Simulation summary

Q: What does r²SCAN with semicore states give for a Ga atom (bonded to 5 O at 1.88 to 1.98 Å) (the lower in coupling of 2 such) in a-In-Ga-O (cation ratio In:Ga = 1:5) (melt-quench model no. 7, without defects) (remark: such values missed their lab check; a learned potential made the glass)?
A: The ⁷¹Ga quadrupole coupling constant (C_Q) is 16.4 MHz.

Task: estimate the LAK on r²SCAN geometries result for a Ga atom (bonded to 5 O; 3.97 Å from the defect) at interstitial H (charge -1; as a hydroxyl; nearest metals Zn at 2.4 Å, Ga at 2.5 Å, In at 2.6 Å, Zn at 2.7 Å and Zn at 2.7 Å) in amorphous In-Ga-Zn oxide (In:Ga:Zn = 1:4:1) (remark: such values missed their lab check; a learned potential made the glass; it may ionize in a larger cell; metals trap two of the electrons, and in HSE06 such forms are almost never as stable as charge +1).
Answer: ⁷¹Ga quadrupole coupling constant (C_Q) -7.4 MHz

Task: estimate the LAK on r²SCAN geometries result for a Ga atom (bonded to 4 O; 3.87 Å from the defect) at an O vacancy (charge +2; the missing O was bonded to 3 Ga; nearest metals Ga at 2.2 Å, Ga at 2.4 Å, Ga at 2.5 Å, Ga at 2.5 Å and Ga at 2.8 Å) in a-Ga-Zn-O (cation ratio Ga:Zn = 5:1) (remark: such values missed their lab check; a learned potential made the glass; includes a lasting rearrangement of the glass).
Answer: ⁷¹Ga quadrupole coupling constant (C_Q) 19.4 MHz

Task: estimate the r²SCAN result for a Ga atom (bonded to 5 O; to 4 O without the defect; 3.76 Å from the defect) at an O vacancy (charge 0; the missing O was bonded to 3 Ga; nearest metals Ga at 1.4 Å, Ga at 1.7 Å, Ga at 2.3 Å, Ga at 3.0 Å and Ga at 3.6 Å) in amorphous Ga2O3 (remark: such values missed their lab check; a learned potential made the glass).
Answer: ⁷¹Ga quadrupole coupling constant (C_Q) -17.8 MHz and asymmetry parameter η of the electric field gradient tensor 0.39